{"compound": "perovskite SrTiO3 with 2 Zr for Ti in 8 formula units", "system": "one quasi-random cell, stress-free", "method": "DFT (PBEsol)", "remark": "not checked against measurements", "relative energy ΔE referenced to 0.75 perovskite SrTiO3 and 0.25 perovskite SrZrO3 [meV per formula unit]": 60.3}
{"compound": "clean Mo(110)", "system": "surface Mo atom (bonded to 10 Mo, and to C and Ga of the adsorbate; 0.1 Å above the adsorbate-free surface's top heavy atom) beside reacted GaMe3 (split into CH3Ga (on Mo) and 2 × CH3 (on Mo)), θ = 0.89 nm⁻²", "method": "r2SCAN ΔSCF on r2SCAN+rVV10 geometries", "remark": "its lab check passed, but had no case like this; other products may be lower", "Fermi-referenced Mo 3d5/2 XPS binding energy calibrated to a single measured peak [eV]": 227.82, "binding energy offset of the molybdenum 3d5/2 photoemission peak from the substrate's own peak [eV]": -0.07, "initial-state contribution to the Mo 3d5/2 core-level shift relative to the substrate peak [eV]": 0.08, "final-state term of ΔE_B(Mo 3d5/2) relative to the substrate peak [eV]": -0.15}
{"compound": "Ti adsorbed on free-standing single-layer SnO", "method": "dielectric-dependent range-separated hybrid r2SCAN", "remark": "a further charge may be stable", "most stable charge state for E_F at midgap [e]": 1, "largest stable q (signed) [e]": 2, "lower limit of the stable charge-state range [e]": 0.00}
{"compound": "CH3CCHCCH3(ads) → CH3CCHCCH2(ads) + H(ads) on IrAl(110) with mixed Al/Ir termination", "method": "harmonic transition-state theory on RPBE//rev-vdW-DF2", "log10 k_f(200 °C) in s⁻¹": 0.2, "log10 k_f(300 °C) in s⁻¹": 2.3, "log10 k_f(400 °C) in s⁻¹": 3.8, "log10 k_b (s⁻¹ per site, unit coverages) at 300 °C": 5.9}
{"compound": "initially bare monoclinic ZrO2(-111), after replacing 10.5 O per nm² by S", "system": "reaction O(surface) + 1/2 S2(g) → S(surface) + 1/2 O2(g), 1.33 nm² cell", "method": "RPBE//r2SCAN+rVV10", "remark": "not checked against measurements; a rebuilt layer, which a real surface needn't reach", "average reaction energy from zero to this coverage [eV]": 2.13}
{"compound": "FeAl6", "space_group": "Cmcm", "system": "crystal structure from r2SCAN, cell edges b, a, c in order of increasing length", "method": "r2SCAN + Boltzmann transport with a constant mean free path", "remark": "this method missed its lab check; a component's sign depends on the scattering that is assumed; the bands' parts of the mean Hall coefficient nearly cancel, so unequal scattering could change even its sign; so anisotropic that a polycrystal's value can lie far from the mean", "ordinary Hall effect (OHE) coefficient in a weak a-axis magnetic field at 295 K (negative for electrons) [×10⁻¹⁰ m³/C]": -0.634, "initial slope dρ_H/dB of the ordinary Hall resistivity for B ∥ b at 295 K (negative if electron-like) [×10⁻¹⁰ m³/C]": -6.19, "ordinary weak-field Hall coefficient at 295 K with the field along the c axis (negative for electron-like carriers) [×10⁻¹⁰ m³/C]": 11.7, "ordinary Hall coefficient R_0 in the weak-field limit at 295 K, averaged over directions (negative for electron-like carriers) [×10⁻¹⁰ m³/C]": 1.61}
{"compound": "amorphous In-Ga-Zn-O (In:Ga:Zn = 1:1:2)", "system": "O atom (bonded to 1 In, 2 Ga and 1 Zn; 2.87 Å from the defect) at interstitial H (charge -1; as a hydroxyl; nearest metals Ga at 2.5 Å, In at 2.7 Å, Ga at 2.8 Å, In at 3.0 Å and Zn at 3.1 Å)", "method": "HSE06 on r2SCAN geometries", "remark": "such values missed their lab check; a learned potential made the glass; the structure isn't a minimum in HSE06; metals trap two of the electrons, and in HSE06 such forms are almost never as stable as charge +1; includes a lasting rearrangement of the glass", "¹⁷O C_Q [MHz]": 2.78}
{"compound": "the gas-phase ligand exchange Cu(Me-amd) + SiH2Cl2 → CuCl + SiH2ClN(C(CH3)(NCH3))(CH3)", "system": "Me-amd: N,N'-dimethylacetamidinate", "method": "ωB97X-D3(BJ)", "ΔS of reaction at 1 bar and 298 K [J/(mol K)]": -16.1, "change in zero-point energy on reaction [kJ mol⁻¹]": 4.1}
{"compound": "gaseous CH3CHO", "system": "10 Pa in N2 carrier gas at 100 Pa", "method": "unimolecular rate theory on PBE0-D3(BJ)", "remark": "the same calculation in ωB97M-V missed its lab check on main-group rates; faster routes may be missing", "lg(k_upper / s⁻¹) at 100 °C, one-step unimolecular decomposition, sum over channels": -32.4, "lg(k_upper / s⁻¹) at 200 °C, one-step unimolecular decomposition, sum over channels": -22.3, "lg(k_upper / s⁻¹) at 300 °C, one-step unimolecular decomposition, sum over channels": -15.7, "lg(k_upper / s⁻¹) at 400 °C, one-step unimolecular decomposition, sum over channels": -11.2, "temperature for an upper-limit total one-step unimolecular decomposition rate of 0.01 s⁻¹ [°C]": 795}
{"compound": "gas-phase reaction Zn(OEt)2 + NH3 → Zn(NH2)(OEt) + EtOH", "method": "PBE0-D3(BJ)", "remark": "not checked against measurements", "enthalpy change of the reaction at 298 K [kJ mol⁻¹]": 14.6, "reaction entropy ΔS_r (298 K, 1 bar) [J/(mol K)]": 29}
{"compound": "oxygen vacancy in amorphous mixed In–Zn oxide, metal ratio In:Zn = 2:1", "system": "averaged across sites", "method": "DD-PBE0", "remark": "a learned potential made the glass; not checked against measurements; only 7 of 32 sites gave a value; in r2SCAN it would probably ionise first at most sites; a larger cell would probably lower r2SCAN's barrier at most sites", "lowest vacancy hopping barrier for a single hop in the 0 charge state [eV]": 1.48}
{"compound": "4H-SiC", "space_group": "P63mc", "system": "Ga on Si's site, on the hexagonal site of Si, net spin 1 μB at charge 0 and 0 μB at charge -1", "method": "HSE06 hybrid DFT", "remark": "the carrier changes its orbital on the way; from an extrapolated curve; such barriers missed their lab check, and real ones can be far lower", "classical h⁺ capture barrier (CCD curve crossing, q_initial = -1) [eV]": 0.00}
{"compound": "aqueous conversion of [Ga(OH)2(H2O)4]⁺ (octahedral, singlet) to [Ga(OH)2(H2O)2]⁺ (tetrahedral, singlet)", "system": "water gained or lost referenced to the liquid", "method": "PBE0-D3(BJ)/SMD//B3LYP-D4 with no outer waters", "remark": "not checked against measurements", "standard free energy change ΔG° at 25 °C [kJ mol⁻¹]": 4.1}
{"compound": "interstitial H defect in the near-interface region of model 2 of the SiO2/Si(001) stack", "system": "0.4 Å into Si from interface 2, 2 Si bonds at q = +1, 1 Si bonds at q = -1", "method": "HISS", "remark": "one site in one model; a metastable level in HSE06; the same calculation in HSE06 missed its lab check", "E(0/-1) − E_V, with E_V of Si [eV]": 1.11}
{"compound": "T-phase (P4mm) PbTiO3 (001) layer between two grounded Pt (001) contacts", "system": "17 cation planes thick, ending in PbO, fcc Pt strained to fit the film, single domain, with Ba in place of all the outermost cations at its top interface", "method": "PBEsol on r2SCAN+rVV10 geometries", "remark": "not checked against measurements; carriers spilled into the film in r2SCAN+rVV10, so barriers and fields reflect a pinned band edge, not the interface; an interface reacted; such voltages were far off in lab checks, mostly with the wrong sign", "V_bi at D = 0 (top electron barrier minus bottom) [V]": -0.38}
{"compound": "clean TiN(100)", "system": "etch step *Ti + *NH2 + HCl(g) → *Ti-Cl + NH3(g) (HCl turning NH2 into NH3; once the site has reacted with 2 HCl), periodic surface cell, 1.16 nm² in area", "method": "r2SCAN+rVV10", "remark": "not checked against measurements; no saddle was found; the barrier from the intact adsorbed state is unknown", "activation energy from the initial state [eV]": 0.00}
{"compound": "clean Rh(111)", "system": "surface Rh atom (bonded to H and 9 Rh, and to B of the adsorbate; 0.1 Å above the adsorbate-free surface's top heavy atom; one of 2 alike) beside reacted B2H6 (split into B2H5 (on Rh) and H (on Rh)), θ = 1.01 nm⁻²", "method": "r2SCAN+rVV10", "remark": "other products may be lower", "interatomic distance between bonded Rh and H atoms [Å]": 1.67, "shortest Rh–Rh bond [Å]": 2.65, "max. Rh-Rh bond distance [Å]": 2.74, "Rh–B(ads) bond length [Å]": 2.19}
{"compound": "clean W(110)", "system": "C atom (bonded to 3 H and C; one of 2 alike) of intact adsorbed 3-hexyne, θ = 0.88 nm⁻²", "method": "r2SCAN on r2SCAN+rVV10 geometries", "ground-state QTAIM charge of C [e]": 0.00, "Bader charge on C in the core-hole state, including the charge of the hole [e]": -1.10, "extra electrons in the adsorbate's Bader volumes with the core hole relative to the ground state (overestimate of charge transfer)": 0.50}
{"compound": "coherent, periodic (111) multilayer of perovskite-phase SrTiO3 and CaZrO3", "system": "2 and 2 cation planes in turn, stress-free, space group R3, pseudocubic axes a ≤ b ≤ c", "method": "r2SCAN+rVV10", "remark": "not checked against measurements", "cell parameter a [Å]": 3.976, "lattice parameter b [Å]": 3.976, "lattice constant c [Å]": 3.976, "cell volume per formula unit [Å3]": 62.82, "average cation–anion–cation bond angle between linked octahedra [°]": 156.5, "maximum lattice angle deviation from 90° [°]": 0.7}
{"compound": "gas-phase dissociative electron attachment e⁻ + RhCp(CO)(PF3) → Rh(CO)(PF3)⁻ + Cp", "method": "B2GP-PLYP-D3(BJ)//ωB97X-D3(BJ)", "remark": "not checked against measurements", "thermodynamic threshold (T = 0 K) [eV]": 1.51}
{"compound": "gaseous Hf(EtCp)(NMe2)⁻", "system": "anion of: (dimethylamido)(ethylcyclopentadienyl)hafnium", "method": "ωB97M-V//ωB97X-D3(BJ)", "2S+1 (ground state)": 2}
{"compound": "electron-induced loss of a singly charged fluorine cation from gas-phase TiF2(OH)2 leaving neutral TiF(OH)2 and 2 free electrons", "method": "B2GP-PLYP-D3(BJ)//ωB97X-D3(BJ)", "remark": "not checked against measurements", "thermodynamic threshold (T = 0 K) [eV]": 23.12}
{"compound": "tungstenite (WS2)", "space_group": "P63/mmc", "system": "K replacing W", "method": "G0W0 from r2SCAN + r2SCAN+rVV10 relaxation energies", "remark": "not converged with the cell's size; a charge may not be stable; a lower state may be missing; a doubtful quasiparticle; not checked against measurements", "trap level E_t − E_v (3-/2-) [eV]": 1.68}
{"compound": "BN", "space_group": "F-43m", "system": "C on B's site next to interstitial H, charge +1, C3v symmetry", "method": "PBEsol at r2SCAN's lattice", "H–N bond length at the defect (96-site supercell, single k-point) [Å]": 1.062, "H···N distance from the defect's H to the nearest acceptor it faces (96-site supercell, single k-point) [Å]": 2.022, "C–H bond length at the defect (96-site supercell, single k-point) [Å]": 1.243}